Crystal  Symmetry  Case  Method  Remark  Result
hydroxylated (001) surface of monoclinic ZrO$_{2}$ with 7.5 bridging OH groups per nm²  -  C atom (in C4H10Al; bonded to 3 H and C; one of 2 alike) of the adsorbed product of the step O-H* + AlEt3 → O-AlEt2* + C2H6, 0.93 nm⁻² coverage  PBEsol ΔSCF on r2SCAN+rVV10 geometries  not checked against measurements; the product may have lower forms  core-level C 1s binding-energy shift (relative to C bonded to 3 H and C in gaseous AlEt3) -1.20 eV
cubic Y$_{2}$O$_{3}$  -  pair made of a Zr-on-Y substitution and a H interstitial ($\mathrm{Zr_{Y}}$–$\mathrm{H_{i}}$), charge 0, C1 symmetry, local vibrational mode: the 2nd highest of 3  PBEsol at r2SCAN's lattice  -  harmonic wavenumber 1058 cm-1
bare GaAs(110) surface  -  surface Ga atom (bonded to 2 As, and to F and N of the adsorbate; 0.2 Å below the adsorbate-free surface's top heavy atom) beside reacted NF3 (split into FN (on As and Ga) and 2 × F (on Ga)), 0.74 nm⁻² coverage  HSE06 ΔSCF on r2SCAN+rVV10 geometries  its lab check passed, but had no case like this; other products may be lower  core-level Ga 2p3/2 binding-energy shift (relative to the substrate's own line) -0.05 eV
rock-salt PbS  -  F interstitial ($\mathrm{F_{i}}$)  DD-RSH-CAM  -  distance from the F atom to its nearest neighbour, Pb (charge -1) 2.46 Å
amorphous Ga-Zn-O with Ga:Zn = 2:1  -  O atom (bonded to 2 Ga and 1 Zn; to 2 Ga and 2 Zn without the defect; 2.68 Å from the defect) at an O vacancy holding one H (charge +1; as H on metal; the missing O was bonded to 2 Ga and 2 Zn; nearest metals Ga at 2.2 Å, Zn at 2.4 Å, Ga at 2.4 Å, Zn at 2.6 Å and Ga at 3.5 Å)  r²SCAN  not checked against measurements; a learned potential made the glass; without the cell's charged background, about 0.2 eV higher per unit of positive charge; with the core hole its sign may differ  initial-state O 1s binding-energy shift (relative to its element's mean in the defect-free film) 0.16 eV; initial-state O 1s binding-energy shift (relative to the same atom without the defect) 0.20 eV
aqueous oxidation of the Si-Ge bond of SiH2-Ge on an edge of a ten-atom cage cut from silicon and capped with H, as on a (100) face, with Si elsewhere (a cluster model of SiGe) by H2O2  -  3 more waters included explicitly, 1 mol dm⁻³ etchant, oxidation proceeds stepwise  B3LYP-D4/C-PCM  this method missed its lab check; ωB97M-V's barriers for Ge and SiGe are far above those from measured etch rates  Gibbs energy rise at 25 °C (between the two points that set ωB97M-V's barrier) 124.8 kJ/mol
V_O in amorphous Ga-Sn-O (Ga:Sn = 1:1 at. ratio)  -  mean of the values at the individual sites  DD-PBE0  a learned potential made the glass; not checked against measurements; some of its traps are shallow in r2SCAN, and may ionise in a larger cell; at some sites another trap is over 1 eV lower  transition level below conduction band (+2/0) 0.34 eV; transition level below conduction band (+2/0, after any downhill hop at each charge) 0.25 eV; transition level below conduction band (+2/0, with both charges kept at one site) 0.57 eV
interstitially incorporated Zn in amorphous NbN  -  initially placed in the largest voids and relaxed, averaged over sites  RPBE on r2SCAN geometries  the same calculation in r2SCAN missed its lab check; a learned potential made the glass; other atoms move most in some hops; an estimate, as the glass settled further at some sites; single hops understate the barrier to diffusion  solution energy at the easiest hop's saddle (against bulk Zn) 2.64 eV
amorphous In-Zn-O with In:Zn = 1:5  -  O atom (bonded to 1 In and 3 Zn; 3.64 Å from the defect) at interstitial H (charge +1; as a hydroxyl; nearest metals Zn at 2.2 Å, Zn at 2.4 Å, Zn at 2.5 Å, Zn at 2.6 Å and Zn at 3.0 Å)  HSE06 on r2SCAN geometries  such values missed their lab check; a learned potential made the glass; includes a lasting rearrangement of the glass  quadrupole coupling C_Q of ¹⁷O 3.00 MHz
cubic La2O3  Ia-3  N on O's site  DD-RSH-CAM  r2SCAN misplaces the host's 4f levels; an unsure finite-size correction; the carriers may be the host's own; a charge may not be stable; the host's gap may be too wide; this method missed its lab check  transition level above valence band (+5/+4) 1.30 eV; transition level below conduction band (+5/+4) 4.91 eV
Ir(111)-(2×2) with 0.25 ML of O in fcc sites  -  C atom (in C4CrO4; bonded to O and Cr; one of 3 alike) of reacted Cr(CO)6 (split into C4CrO4 (on Ir), CO2 (with O from the slab, with no bond to the surface) and CO (on Ir)), 0.98 nm⁻² coverage  r2SCAN on r2SCAN+rVV10 geometries  other products may be lower  Bader charge of C (ground state) 0.93 e; Bader charge of C (with the core hole, counting its charge) 0.30 e; adsorbate's gain of Bader electrons with the core hole (which overstates the charge transfer) 0.86; range of the initial-state C 1s shifts over the like atoms (highest less lowest) 0.27 eV
interstitial O atom close to the interface between SiO$_{2}$ and 4H-SiC(11$\bar{2}$0)  -  1.0 Å inside a-SiO$_{2}$ from interface 2, Si coordination number 2 (q = +2) and 2 (q = -2)  HSE  one site in one model; its rebonding leaves an atom further out short of a bond; this method missed its lab check  isotropic C-13 hyperfine coupling of the atom with the most spin (charge state -1) 94.5 MHz
a-InGaZnO (In:Ga:Zn = 1:3:6)  -  In atom (bonded to 5 O at 2.09 to 2.21 Å), defect-free, melt-quenched sample 8  r²SCAN  such values missed their lab check, which had only other elements; a learned potential made the glass; the sign means little, as η is near 1  quadrupole coupling C_Q of ¹¹⁵In 194 MHz; field-gradient asymmetry η 0.99
an extra Br atom in amorphous TaN  -  in one cell, at the most stable site, with nearby atoms Ta 2.63, Ta 2.70, Ta 2.70, N 2.72, N 2.76, N 2.95, N 2.99, Ta 3.12 Å away, without zero-point energy  RPBE on rescaled r2SCAN geometries  not checked against measurements; a site's energy may be too low, if the glass itself settled; a most stable site has a host atom moved to another place, and a lower one may have been missed; a learned potential made the glass  solution energy at the most stable site (per atom, from Br2 gas) 0.07 eV
beta-Ga$_{2}$O$_{3}$  C2/m  pair made of a Cl-on-O substitution and a Zn-on-Ga substitution ($\mathrm{Cl_{O}}$–$\mathrm{Zn_{Ga}}$), charge 0, on the O site with 3 Ga at 1.84 to 1.94 Å and the Ga site with 4 O at 1.84 to 1.87 Å, atom: O with 2 Ga at 1.81 to 1.87 Å and 1 Zn at 1.86 Å, 1.9 Å from the defect  r2SCAN ΔSCF  such values missed their lab check  core-level O 1s binding-energy shift (relative to the same site in the perfect crystal) -0.55 eV; core-level O 1s binding-energy shift (relative to the mean over O's sites in the perfect crystal) -0.43 eV; initial-state part of the O 1s shift (relative to the same site in the perfect crystal) -0.55 eV; final-state (screening) part of the O 1s shift (relative to the same site in the perfect crystal) 0.00 eV
N,Cl-codoped polar orthorhombic ZrO$_{2}$ (Pca2_1) with N on 1.56% and Cl on 1.56% of the anion sites  -  relaxed lattice, Zr$_{32}$O$_{62}$NCl simulation cell  HSE  not checked against measurements  lattice constant a 5.286 Å; lattice constant b 5.076 Å; lattice constant c 5.100 Å